Calculated properties

compound; symmetry; method; remark; mixing enthalpy with respect to R-3 MgSiO3 and R-3 MgGeO3 [meV per atom]
rhombohedral Mg2SiGeO6; R3, #146; PBE+D3; doubtful: it includes the strain energy of another functional's geometry; 6.475